Calculated properties

Q: What does BLYP give for yttrium-site barium (BaY) (site 1 of 2) in monoclinic Y₆PAs₅ (C2/m, #12) (1 in 18) (remark: doubtful: it includes the strain energy of another functional's geometry)?
A: The substitutional energy is 2.06 eV.